Computed values

B2GP-PLYP-D3(BJ)//ωB97X-D3(BJ) run on electron-induced breakup of a free Al(OH) molecule into atomic aluminum, the OH⁺ cation and 2 outgoing electrons (remark: not checked against measurements) finished: Eth (thermochemical, 0 K) = 18.51 eV
CCSD(T)//ωB97X-D3(BJ) run on O⁻ + WOBr₂⁺ ion-pair channel of gas-phase WO₂Br₂ under electron impact (remark: not checked against measurements; some of this molecule's thresholds have a large triples correction) finished: Eth (thermochemical, 0 K) = 14.15 eV
ωB97M-V//ωB97X-D3(BJ) run on gas-phase dissociative electron attachment e⁻ + MoCpBr2 → MoBr2 + Cp⁻ (remark: not checked against measurements) finished: Eth (thermochemical, 0 K) = 2.06 eV
CCSD(T)//ωB97X-D3(BJ) run on the gas-phase dissociative ionization e⁻ + CF3C≡CF → CF3 + C2F⁺ + 2 e⁻, parent molecule: tetrafluoropropyne finished: Eth (thermochemical, 0 K) = 16.61 eV
PBE0-D3(BJ)//ωB97X-D3(BJ) run on reaction InCl₂Br(g) + e⁻ → InCl₂⁺(g) + Br(g) + 2e⁻ (remark: not checked against measurements) finished: Eth (thermochemical, 0 K) = 11.28 eV
B2GP-PLYP-D3(BJ)//ωB97X-D3(BJ) run on reaction AlFCl₂(g) + e⁻ → AlFCl⁺(g) + Cl(g) + 2e⁻ (remark: not checked against measurements) finished: Eth (thermochemical, 0 K) = 13.10 eV
ωB97M-V//ωB97X-D3(BJ) run on gas-phase dissociative electron attachment e⁻ + BMe2F → BMe2⁻ + F (remark: not checked against measurements) finished: Eth (thermochemical, 0 K) = 7.30 eV
B2GP-PLYP-D3(BJ)//ωB97X-D3(BJ) run on Cl⁺ fragment ion production via e⁻ + CFClI → CFI + Cl⁺ + 2e⁻ in the gas phase (remark: not checked against measurements) finished: Eth (thermochemical, 0 K) = 15.64 eV
r2SCAN-D4//ωB97X-D3(BJ) run on the gas-phase dissociative ionization e⁻ + MoH(CO)3 → Mo(CO)3 + H⁺ + 2 e⁻ (remark: not checked against measurements) finished: Eth (thermochemical, 0 K) = 15.32 eV
r2SCAN-D4//ωB97X-D3(BJ) run on the gas-phase dissociative ionization e⁻ + FeCp2 → FeCp + Cp⁺ + 2 e⁻ (remark: not checked against measurements; a ground state's spin is unsure) finished: Eth (thermochemical, 0 K) = 12.76 eV
ωB97M-V//ωB97X-D3(BJ) run on gas-phase dissociative electron attachment e⁻ + IrCp(C2Me2)(CO) → Ir(C2Me2)(CO) + Cp⁻, C2Me2: 2-butyne (remark: not checked against measurements) finished: Eth (thermochemical, 0 K) = 2.02 eV
r2SCAN-D4//ωB97X-D3(BJ) run on gas-phase dissociative electron attachment e⁻ + SiMe2Et → SiMe2 + C2H5⁻ (remark: not checked against measurements) finished: Eth (thermochemical, 0 K) = 3.03 eV
B2GP-PLYP-D3(BJ)//ωB97X-D3(BJ) run on electron-attachment-induced fragmentation of vapor-phase GaHBr into GaBr⁻ and neutral H (remark: not checked against measurements) finished: Eth (thermochemical, 0 K) = 0.65 eV
r2SCAN-D4//ωB97X-D3(BJ) run on gas-phase dissociative ionization e⁻ + P(iPr)Cl2 → P(iPr)Cl + Cl⁺ + 2 e⁻ (remark: not checked against measurements) finished: Eth (thermochemical, 0 K) = 16.45 eV
ωB97M-V//ωB97X-D3(BJ) run on reaction CHFClBr(g) + e⁻ → CHClBr⁺(g) + F(g) + 2e⁻ finished: Eth (thermochemical, 0 K) = 12.76 eV
r2SCAN-D4//ωB97X-D3(BJ) run on gas-phase dissociative electron attachment e⁻ + SiH2(OtBu) → SiH(OtBu)⁻ + H (remark: not checked against measurements) finished: Eth (thermochemical, 0 K) = 1.99 eV